## clean W(110), reaction HfCp(NMe2)3 → C11H22HfN3* + H* (by C-H scission; HfCp(NMe2)3 = (cyclopentadienyl)tris(dimethylamido)hafnium) at a full inhibitor layer of 2,2,6,6-tetramethyl-3,5-heptanedione (enol) (bound by Hthd → C11H19O2* + ½ H2; 1.3 per nm²), less one molecule per cell,, 1.48 nm² cell, gas at 10 Pa
transition-state theory on r²SCAN+rVV10 results
remark: not checked against measurements; with estimated vibrations
log10 of the net rate per site in s⁻¹, ignoring competing reactions (150 °C): 4.1
log10 of the net rate per site in s⁻¹, ignoring competing reactions (250 °C): 4.1
log10 of the net rate per site in s⁻¹, ignoring competing reactions (350 °C): 4.0

## amorphous HfO2 with 6.7 OH per nm², reaction HfCl4 → HfCl3* + Cl* at a full inhibitor layer of benzenethiol (bound by PhSH + OH* → C6H5S* + H2O; 4.2 per nm²), 1.19 nm² cell, gas at 10 Pa
transition-state theory on ωB97M-V//r²SCAN+rVV10 results
remark: not checked against measurements; one patch of a glass that a learned potential made; the product can fall back, so it assumes a further step that takes 1 s; with estimated vibrations
log10 of the net rate per site in s⁻¹, ignoring competing reactions (150 °C): -13.9
log10 of the net rate per site in s⁻¹, ignoring competing reactions (250 °C): -13.8
log10 of the net rate per site in s⁻¹, ignoring competing reactions (350 °C): -13.7